Compound  Symmetry  Functional  Remark  Magnetization M [μ_B/atom]
CsGaS2-mC16  C2/c  r²SCAN+rVV10  -  0.00
CdZn5Se3S3  P1  HSE06  -  0.00
Fe2GeS4  I-4, No. 82  r²SCANh  -  0.00
La3IrBe3B2  P-62m, No. 189  r2SCAN  -  0.15
Sc2CuSb  I4/mmm, No. 139  r2SCAN  the magnetic order is undecided  0.00
RbCeCuSe3  Cmcm, No. 63  r²SCAN+rVV10  -  0.00
ZnAl2As2S  Cmc2_1, No. 36  HSE06  -  0.00
Li2Zr7S9  P-3m1, No. 164  r2SCAN  -  0.00
BeGe3O7  Cmcm  r2SCAN  -  0.00
V2SiO4  Pnma, No. 62  r²SCAN+U  the magnetic order is undecided  0.00
YNi2CuBe2  Cmmm  PBEsol  -  0.00
Mg2Te13  C2, No. 5  r²SCAN+rVV10  -  0.00
orthorhombic perovskite BiInO3  Pna2_1, No. 33  HSEsol  -  0.00
GeSi2O6  C2, No. 5  r2SCAN  -  0.00
Sr4Ga8Ge15  I-42m  r²SCAN+rVV10  -  0.00
CdSiSb2  P-4m2, No. 115  r²SCAN+rVV10  -  0.00
LiLa2SbS5  Pnma, No. 62  r2SCAN  -  0.00
Ta2FeCoSnSb  R3m, No. 160  r²SCAN+rVV10  -  0.00
IrZnTl2  P4_2/mnm, No. 136  r2SCAN  -  0.00
V2Be3Zn  P6_3/mmc, No. 194  r2SCAN  -  0.00
Hg3In2  I-43d, No. 220  r2SCAN  -  0.00
K2GeSe2  P2_1/m, No. 11  r²SCAN+rVV10  -  0.00
Tl4PbTe3  I4/mcm  r²SCAN+rVV10  -  0.00
HfNb3C3N  P4/mmm, No. 123  r2SCAN  -  0.00